O vacancy with 2 N in place of 2 O beside it near the interface of SiO2 on the polar faces of GaN, 0.7 Å into the amorphous SiO2 from interface 1, the Ga face, (0001), of GaN against SiO2 by r2SCAN (remark: one site in one model; the defect moves or rebonds away from this site; includes a wider rearrangement of the stack; not checked against measurements) -> E_pass with N2 and O2 molecules, E_F at midgap of GaN, negative means exothermic 7.18 eV